Simulation summary

formula; system; theory; remark; substitution energy [eV]
2H-NbS2; indium incorporated on the niobium sublattice (In_Nb), 1 in every 8 substituted; r²SCAN+D3(BJ); -; 3.75
In2Te3; tin incorporated on the indium sublattice (Sn_In) (site 1 of 2) in a sheet, 1 in every 14 substituted; GGA-PBEsol; doubtful: the result may have an error that comes from the set-up or the analysis; 0.39